Compound & Symmetry & Functional & Bulk modulus K [GPa] \\
\hline
Au$_{2}$Pd$_{2}$SbSn & R3m, #160 & PBEsol & 108 \\